Calculated properties

When BeZnGe2N4 (I-4) is calculated with strained cells' levels (r2SCAN, without spin-orbit coupling), the electron DP constant is 6.0 eV.

We ran phonons alone in r2SCAN, at 300 K on SrGe2 (P-3m1) and found that its electron λ_mfp (300 K, r2SCAN, any SOC correction applied) is 27.5 nm and its phonon-limited electrical resistivity at 300 K is 55.93 μΩ·cm.

We ran hybrid DFT (HSE06) on chalcopyrite-type ZnSiP2 (temperature: 300) and found that its HSE06 κph(300 K) along the crystallographic c axis from the Peierls–Boltzmann equation is 28.00 W/m-K.

When a (310) slab of lithium tin selenide LiSn4Se5 (I4/m) is calculated with r2SCAN+rVV10, the surface energy σ is 0.36 J m-2.